DFT results

Calculations on tetragonal Cs2Pb2Cl3Br3 (P4mm) (at 0.5 GPa) with PET-MAD-S 1.6 (machine-learned potential) yield a volume of 38.4 Å³ per atom.